Calculated properties

## C on Si's site near the interface of SiO2 on the polar faces of 4H-SiC, 6.4 Å into the 4H-SiC from interface 2, the C face, (000-1), of 4H-SiC against SiO2
TASK results
remark: one site in one model; shallow levels aren't counted
stable charge across the gap of 4H-SiC: 0.00 e